Calculated properties

| Compound | System | Method | Remark | Result |
|---|---|---|---|---|
| amorphous HfO2 with 6.7 OH per nm² | reaction O-H* + MoO2Cl2 → O-MoO2Cl* + HCl at a full inhibitor layer of butanethiol (bound by BuSH + OH* → C4H9S* + H2O; 3.3 per nm²), 1.19 nm² cell, gas at 10 Pa | transition-state theory on optB88-vdW//r2SCAN+rVV10 | not checked against measurements; from a constrained structure, not a true saddle; one patch of a glass that a learned potential made; the top may be a constrained point on the way into the layer; with estimated vibrations | log10 of the rate constant from the adsorbed state in s⁻¹ at 400 °C 5.7 |
| pristine W(110) | reaction HfCl4 → HfCl3* + Cl* at a full inhibitor layer of pyrrole (bound by pyrrole → C4H4N* + ½ H2; 4.7 per nm²), surface cell area 1.48 nm², p = 10 Pa | transition-state theory on optB88-vdW//r2SCAN+rVV10 | not checked against measurements; with estimated vibrations | log10 of the rate constant from the adsorbed state in s⁻¹ at 250 °C -2.5 |
| amorphous SiO2 surface with an OH density of 4.1 nm⁻² | reaction [C6H4N3]* + MoO2Cl2 → Cl* + [C6H4N3]MoO2Cl at a full inhibitor layer of benzotriazole (bound by benzotriazole + OH* → C6H4N3* + H2O; 2.1 per nm²), less one molecule per cell,, surface cell area 1.45 nm², p = 10 Pa | transition-state theory on optB88-vdW//r2SCAN+rVV10 | not checked against measurements; an unconfirmed saddle; one patch of a glass that a learned potential made; the reference layer relaxed to a lower form; the slab has a lower form; with estimated vibrations | log10 of the rate constant from the adsorbed state in s⁻¹ at 400 °C 2.0 |
| pristine Mo(110) | reaction [CH2O]* + HfCl4 → Cl* + [CH2O]HfCl3* at a full inhibitor layer of trimethoxy(propyl)silane (bound by Si(nPr)(OMe)3 → SiC5H13O2* + CH2O* + ½ H2; 2.0 per nm²), surface cell area 1.54 nm², p = 10 Pa | transition-state theory on rev-vdW-DF2//r2SCAN+rVV10 | not checked against measurements; with estimated vibrations | log10 of the rate constant from the adsorbed state in s⁻¹ at 250 °C 3.3 |
| β-phase Si3N4(0001) covered by 6.0 OH and 6.0 NH per nm² | reaction O-H* + Ru(EtCp)(dmpd) → O-Ru(dmpd)* + EtCpH (Ru(EtCp)(dmpd) = (2,4-dimethylpentadienyl)(ethylcyclopentadienyl)ruthenium), surface cell area 1.50 nm², p = 10 Pa | transition-state theory on optB88-vdW//r2SCAN+rVV10 | r2SCAN+rVV10 missed its lab check on sticking probabilities; the slab has a lower form; with estimated vibrations | log10 of the rate constant from the adsorbed state in s⁻¹ at 250 °C -2.0 |
| pristine Ru(0001) | reaction HfCl4 → HfCl3* + Cl* at a full inhibitor layer of CF3COOH (bound by CF3COOH → C2O2F3* + ½ H2; 6.3 per nm²), surface cell area 1.57 nm², p = 10 Pa | transition-state theory on rev-vdW-DF2//r2SCAN+rVV10 | not checked against measurements; the inhibitors move aside, over an unknown barrier; with estimated vibrations | log10 of the rate constant from the adsorbed state in s⁻¹ at 250 °C -12.7 |
| pristine Cu(111) | reaction HfCp(NMe2)3 → Hf(C5H5)(NMe2)2* + NMe2* (HfCp(NMe2)3 = (cyclopentadienyl)tris(dimethylamido)hafnium) at a full inhibitor layer of 3-hexyne (bound by hexyne → C6H9* + ½ H2; 2.7 per nm²), surface cell area 1.48 nm², p = 10 Pa | transition-state theory on rev-vdW-DF2//r2SCAN+rVV10 | not checked against measurements; from a constrained structure, not a true saddle; with estimated vibrations | log10 of the rate constant from the adsorbed state in s⁻¹ at 250 °C -19.2 |
| Cl-covered Si0.5Ge0.5(100)-(2×1) in which both atoms of every dimer carry one Cl each | reaction SiH3Me → SiH2Me* + H* (SiH3Me = methylsilane), surface cell area 1.22 nm², p = 10 Pa | transition-state theory on HSE06-D3(BJ)//r2SCAN+rVV10 | r2SCAN+rVV10 missed its lab check on sticking probabilities; one random arrangement of the alloy; with estimated vibrations | log10 of the rate constant from the adsorbed state in s⁻¹ at 250 °C -5.9 |
| amorphous Al2O3 with 7.2 OH per nm² | reaction O-[C4H12NSi]* + Mo(NMe2)4 → O-Mo(NMe2)3* + [C4H12NSi]NMe2 (Mo(NMe2)4 = tetrakis(dimethylamido)molybdenum) at a full inhibitor layer of bis(dimethylamino)dimethylsilane (bound by SiMe2(NMe2)2 + H* → SiC4H12N* + C2H7N; 1.8 per nm²), 1.11 nm² cell, gas at 10 Pa | transition-state theory on optB88-vdW//r2SCAN+rVV10 | not checked against measurements; an unconfirmed saddle; its electronic state is in doubt; one patch of a glass that a learned potential made; the slab has a lower form; with estimated vibrations | log10 of the rate constant from the adsorbed state in s⁻¹ at 250 °C -14.7 |
| Si(110) slab with one H adsorbed on each Si atom of the top layer | reaction Si-H* + PCl3 → Si-PCl2* + HCl, surface cell area 1.25 nm², p = 10 Pa | transition-state theory on HSE06-D3(BJ)//r2SCAN+rVV10 | r2SCAN+rVV10 missed its lab check on sticking probabilities; with estimated vibrations | log10 of the rate constant from the adsorbed state in s⁻¹ at 250 °C -7.5 |
| pristine Ir(111) | reaction aniline → C6H6N* + H* (by C-H scission), surface cell area 1.02 nm², p = 10 Pa | transition-state theory on rev-vdW-DF2//r2SCAN+rVV10 | this method missed its lab check on sticking probabilities; with estimated vibrations | log10 of the rate constant from the adsorbed state in s⁻¹ at 250 °C 3.0 |
| pristine Pt(111) | reaction [C4H9S]* + Hf(NMe2)4 → NMe2* + [C4H9S]Hf(NMe2)3 (Hf(NMe2)4 = tetrakis(dimethylamido)hafnium) at a full inhibitor layer of butanethiol (bound by BuSH → C4H9S* + ½ H2; 5.4 per nm²), surface cell area 1.67 nm², p = 10 Pa | transition-state theory on rev-vdW-DF2//r2SCAN+rVV10 | not checked against measurements; a surface atom is drawn up, over an unknown barrier; an inhibitor lifts off the surface, over an unknown barrier; from a constrained structure, not a true saddle; with estimated vibrations | log10 of the rate constant from the adsorbed state in s⁻¹ at 250 °C -26.2 |
| amorphous TiO2 surface with an OH density of 4.1 nm⁻² | reaction HfI4 → HfI3* + I*, surface cell area 1.46 nm², p = 10 Pa | transition-state theory on HSE06-D3(BJ)//r2SCAN+rVV10 | r2SCAN+rVV10 missed its lab check on sticking probabilities; one patch of a glass that a learned potential made; with estimated vibrations | log10 of the rate constant from the adsorbed state in s⁻¹ at 250 °C 2.8 |
| hydroxylated m-ZrO2(-111) surface (4.5 bridging OH/nm²) | reaction Zr(NMe2)4 → Zr(NMe2)3* + NMe2* (Zr(NMe2)4 = tetrakis(dimethylamido)zirconium) at a full inhibitor layer of (dimethylamino)trimethylsilane (bound by SiMe3(NMe2) + H* → SiC3H9* + C2H7N; 3.0 per nm²), less one molecule per cell,, surface cell area 1.33 nm², p = 10 Pa | transition-state theory on rev-vdW-DF2//r2SCAN+rVV10 | not checked against measurements; from a constrained structure, not a true saddle; other bonds change too; with estimated vibrations | log10 of the rate constant from the adsorbed state in s⁻¹ at 250 °C 3.3 |